Computed values

The reaction Mo(C6H6)2 → Mo(C6H6)* + C6H6 at a full inhibitor layer of acetylacetone (enol) (bound by Hacac + NH2* → C5H7O2* + NH3; 3.4 per nm²), less one molecule per cell, on a-Si3N4 slab terminated by NH2 (4.3 nm⁻²) and NH (4.3 nm⁻²) (1.16 nm² cell, gas at 10 Pa) was studied in transition-state theory on HSE06-D3(BJ)//r²SCAN+rVV10 (remark: not checked against measurements; an unconfirmed saddle; an upper limit; its edge-sharing tetrahedra may be unusually reactive; one patch of a glass that a learned potential made; the slab has a lower form; with estimated vibrations), where its log10 of the rate constant of the reaction from the adsorbed state in s⁻¹ (250 °C) equals -15.2.

Within transition-state theory on rev-vdW-DF2//r²SCAN+rVV10, the reaction Mo(NtBu)2(NMe2)2 → Mo(NtBu)2(NMe2)* + NMe2* (Mo(NtBu)2(NMe2)2 = bis(tert-butylimido)bis(dimethylamido)molybdenum) at a full inhibitor layer of aniline (bound by aniline → C6H6N* + ½ H2; 2.7 per nm²), less one molecule per cell, on clean (110) surface of tungsten (1.48 nm² cell, gas at 10 Pa) (remark: not checked against measurements; an unconfirmed saddle; with estimated vibrations) is found to have a log10 of the rate constant of the reaction from the adsorbed state in s⁻¹ (250 °C) of -0.5.

The reaction Ru(cymene)(chd) → Ru(chd)* + cymene* (Ru(cymene)(chd) = (1,3-cyclohexadiene)(p-cymene)ruthenium) at a full inhibitor layer of aniline (bound by aniline → C6H6N* + ½ H2; 4.5 per nm²), less one molecule per cell, on pristine (100) surface of TiN (1.78 nm² cell, gas at 10 Pa) was studied in transition-state theory on optB88-vdW//r²SCAN+rVV10 (remark: not checked against measurements; from a constrained structure, not a true saddle; its electronic state is in doubt; the inhibitors move aside, over an unknown barrier; with estimated vibrations), where its log10 of the rate constant of the reaction from the adsorbed state in s⁻¹ (250 °C) equals -39.5.

Within transition-state theory on optB88-vdW//r²SCAN+rVV10, the reaction O-H* + HfCp(OMe)3 → O-Hf(OMe)3* + CpH (HfCp(OMe)3 = (cyclopentadienyl)trimethoxohafnium) at a full inhibitor layer of butanethiol (bound by BuSH + OH* → C4H9S* + H2O; 3.3 per nm²) on a-HfO2 (6.7 OH/nm²) (1.19 nm² cell, gas at 10 Pa) (remark: not checked against measurements; one patch of a glass that a learned potential made; with estimated vibrations) is found to have a log10 of the rate constant of the reaction from the adsorbed state in s⁻¹ (250 °C) of -4.9.

Within transition-state theory on rev-vdW-DF2//r²SCAN+rVV10, the reaction Hf(NMe2)4 → Hf(NMe2)3* + NMe2* (Hf(NMe2)4 = tetrakis(dimethylamido)hafnium) at a full inhibitor layer of aniline (bound by aniline → C6H6N* + ½ H2; 3.9 per nm²), less one molecule per cell, on bare Cu(100) (1.01 nm² cell, gas at 10 Pa) (remark: not checked against measurements; with estimated vibrations) is found to have a log10 of the rate constant of the reaction from the adsorbed state in s⁻¹ (250 °C) of -5.4.

Within transition-state theory on rev-vdW-DF2//r²SCAN+rVV10, the reaction [C2H3O2]* + MoO2(acac)2 → acac* + [C2H3O2]MoO2(acac)* (MoO2(acac)2 = bis(acetylacetonato)dioxomolybdenum) at a full inhibitor layer of acetic acid (bound by AcOH + OH* → C2H3O2* + H2O; 5.4 per nm²), less one molecule per cell, on amorphous Al2O3 with 7.2 OH per nm² (1.11 nm² cell, gas at 10 Pa) (remark: not checked against measurements; from a constrained structure, not a true saddle; one patch of a glass that a learned potential made; the reference layer relaxed to a lower form; the slab has a lower form; with estimated vibrations) is found to have a log10 of the rate constant of the reaction from the adsorbed state in s⁻¹ (250 °C) of -12.4.

The reaction O-H* + MoO2Cl2 → O-MoO2Cl* + HCl at a full inhibitor layer of phenylphosphonic acid (bound by PhPO3H2 + OH* → PC6H6O3* + H2O; 3.4 per nm²) on a-SiO2 (4.1 OH/nm²) (1.45 nm² cell, gas at 10 Pa) was studied in transition-state theory on rev-vdW-DF2//r²SCAN+rVV10 (remark: not checked against measurements; a higher saddle may lie on the way; a surface atom is drawn up, over an unknown barrier; an unconfirmed saddle; one patch of a glass that a learned potential made; the slab has a lower form; with estimated vibrations), where its log10 of the rate constant of the reaction from the adsorbed state in s⁻¹ (400 °C) equals -5.0.

Within transition-state theory on optB88-vdW//r²SCAN+rVV10, the reaction O-[C3H9Si]* + Ru(EtCp)2 → O-Ru(EtCp)* + [C3H9Si]EtCp (Ru(EtCp)2 = bis(ethylcyclopentadienyl)ruthenium) at a full inhibitor layer of (dimethylamino)trimethylsilane (bound by SiMe3(NMe2) + H* → SiC3H9* + C2H7N; 2.5 per nm²), less one molecule per cell, on a-Si2N2O with NH2, OH and NH surface densities of 1.7, 3.4 and 3.4 nm⁻² (1.18 nm² cell, gas at 10 Pa) (remark: not checked against measurements; a higher saddle may lie on the way; from a constrained structure, not a true saddle; its edge-sharing tetrahedra may be unusually reactive; one patch of a glass that a learned potential made; the slab has a lower form; with estimated vibrations) is found to have a log10 of the rate constant of the reaction from the adsorbed state in s⁻¹ (250 °C) of -24.0.

Within transition-state theory on rev-vdW-DF2//r²SCAN+rVV10, the reaction Ru(tmm)(CO)3 → Ru(tmm)(CO)2* + CO* (Ru(tmm)(CO)3 = tricarbonyl(trimethylenemethane)ruthenium) at a full inhibitor layer of p-toluidine (bound by toluidine → C7H8N* + ½ H2; 1.9 per nm²) on clean (0001) surface of ruthenium (1.57 nm² cell, gas at 10 Pa) (remark: not checked against measurements; from a constrained structure, not a true saddle; the inhibitors move aside, over an unknown barrier; the top may be a constrained point on the way into the layer; with estimated vibrations) is found to have a log10 of the rate constant of the reaction from the adsorbed state in s⁻¹ (250 °C) of 0.2.

The reaction Ru(C6H6)(chd·H)* + H2 → RuH(C6H6)* + chd·H2 on Si(100)-(2×1), with one H on each dimer atom, carrying the product of Si-H* + Ru(C6H6)(chd) → Si-Ru(C6H6)(chd·H)* (1.18 nm² cell, gas at 10 Pa) was studied in transition-state theory on optB88-vdW//r²SCAN+rVV10 (remark: not checked against measurements; a higher saddle may lie on the way; a lower path may exist; the saddle covers only part of the step), where its log10 of the rate constant of the reaction from the adsorbed state in s⁻¹ (250 °C) equals 2.6.

Within transition-state theory on HSE06-D3(BJ)//r²SCAN+rVV10, the reaction Si-H* + SiH3Cl → Si-Cl* + SiH4 on Si0.5Ge0.5(100)-(2×1), with one H on each dimer atom (1.22 nm² cell, gas at 10 Pa) (remark: r2SCAN+rVV10 missed its lab check on sticking probabilities; one random arrangement of the alloy; with estimated vibrations) is found to have a log10 of the rate constant of the reaction from the adsorbed state in s⁻¹ (250 °C) of -3.7.

The reaction [C5H7O2]* + Zr(NMe2)4 → NMe2* + [C5H7O2]Zr(NMe2)3* (Zr(NMe2)4 = tetrakis(dimethylamido)zirconium) at a full inhibitor layer of acetylacetone (enol) (bound by Hacac + OH* → C5H7O2* + H2O; 3.0 per nm²) on hydroxylated monoclinic ZrO2(-111) facet bearing 4.5 bridging OH groups per square nanometer (1.33 nm² cell, gas at 10 Pa) was studied in transition-state theory on rev-vdW-DF2//r²SCAN+rVV10 (remark: not checked against measurements; a higher saddle may lie on the way; an unconfirmed saddle; with estimated vibrations), where its log10 of the rate constant of the reaction from the adsorbed state in s⁻¹ (250 °C) equals -19.0.

Within transition-state theory on rev-vdW-DF2//r²SCAN+rVV10, the reaction HfCp2Me2 → Hf(C5H5)2Me* + Me* (HfCp2Me2 = bis(cyclopentadienyl)dimethylhafnium) on clean (0001) surface of cobalt (0.84 nm² cell, gas at 10 Pa) (remark: this method missed its lab check on sticking probabilities; an approximate top, which may be no true saddle; crowded by its periodic images; with estimated vibrations) is found to have a log10 of the rate constant of the reaction from the adsorbed state in s⁻¹ (250 °C) of 11.4.

The reaction HfCl4 → HfCl3* + Cl* at a full inhibitor layer of aniline (bound by aniline + OH* → C6H6N* + H2O; 4.2 per nm²), less one molecule per cell, on Cu2O(100) with 5.6×10¹⁴ cm⁻² bridging OH (copper native oxide model) (1.43 nm² cell, gas at 10 Pa) was studied in transition-state theory on optB88-vdW//r²SCAN+rVV10 (remark: not checked against measurements; a lower path may exist; from a constrained structure, not a true saddle; the top may be a constrained point on the way into the layer; with estimated vibrations), where its log10 of the rate constant of the reaction from the adsorbed state in s⁻¹ (250 °C) equals 6.6 and its log10 of the reverse rate constant in s⁻¹ (250 °C) equals 1.1.

Within transition-state theory on optB88-vdW//r²SCAN+rVV10, the reaction HfCl4 → HfCl3* + Cl* at a full inhibitor layer of aniline (bound by aniline + OH* → C6H6N* + H2O; 3.3 per nm²), less one molecule per cell, on hydroxylated h-La2O3(0001) with 10.0 OH nm⁻² (1.20 nm² cell, gas at 10 Pa) (remark: not checked against measurements; from a constrained structure, not a true saddle; the inhibitors move aside, over an unknown barrier; the slab has a lower form; the surface has many forms, and lower ones may exist; with estimated vibrations) is found to have a log10 of the rate constant of the reaction from the adsorbed state in s⁻¹ (250 °C) of 8.0.

Within transition-state theory on rev-vdW-DF2//r²SCAN+rVV10, the reaction [C6H6N]* + Ru(tmm)(CO)3 → [C6H6N]Ru(tmm)(CO)2* + CO (Ru(tmm)(CO)3 = tricarbonyl(trimethylenemethane)ruthenium) at a full inhibitor layer of aniline (bound by aniline → C6H6N* + ½ H2; 3.0 per nm²) on bare Rh(111) (0.99 nm² cell, gas at 10 Pa) (remark: not checked against measurements; an unconfirmed saddle; its electronic state is in doubt; r2SCAN+rVV10's magnetism here may be an artefact; with estimated vibrations) is found to have a log10 of the rate constant of the reaction from the adsorbed state in s⁻¹ (250 °C) of -6.2.